Calculated properties

an isolated Pt adatom at the B-type step (triangular microfacet) on Au(111) was studied in RPBE (remark: the same calculation in r2SCAN+rVV10 missed its lab check on metal adatoms; the adatom is metastable, as it's lower once it enters or rearranges the surface), where its adsorption energy at the step foot, relative to the free atom (negative = bound) equals -3.871 eV.
Within r2SCAN+rVV10, an isolated Cr adatom at a close-packed step edge of Rh(100) (remark: this method missed its lab check on metal adatoms; the program warned about an electronic state; functionals disagree on its spin; the slab's magnetism may be an artefact) is found to have an adsorption energy at the step foot, relative to the free atom (negative = bound) of -4.188 eV.
an isolated Cu adatom at the B-type step (triangular microfacet) on Ag(111) was studied in RPBE (remark: the same calculation in r2SCAN+rVV10 missed its lab check on metal adatoms), where its adsorption energy at the step foot, relative to the free atom (negative = bound) equals -2.396 eV.
an isolated Sn adatom at a close-packed step edge of W(110) was studied in RPBE (remark: the same calculation in r2SCAN+rVV10 missed its lab check on metal adatoms), where its adsorption energy at the step foot, relative to the free atom (negative = bound) equals -4.451 eV.
a single Ag adatom at an A step (with a square microfacet) of Ir(111) was studied in RPBE (remark: the same calculation in r2SCAN+rVV10 missed its lab check on metal adatoms), where its adsorption energy at the step foot, relative to the free atom (negative = bound) equals -2.606 eV.
an isolated Bi adatom at a close-packed step edge of Mo(110) was studied in RPBE (remark: the same calculation in r2SCAN+rVV10 missed its lab check on metal adatoms), where its adsorption energy at the step foot, relative to the free atom (negative = bound) equals -4.125 eV.